At the G0W0@ωB97X-D3(BJ)//ωB97X-D3(BJ) level, gaseous TeI2 (name: tellurium diiodide) (remark: not checked against measurements) shows a negative of the energy of occupied level 8 relative to vacuum, counted from the highest, degenerate levels grouped of 21.4 eV and a negative of the energy of occupied level 9 relative to vacuum, counted from the highest, degenerate levels grouped of 22.6 eV.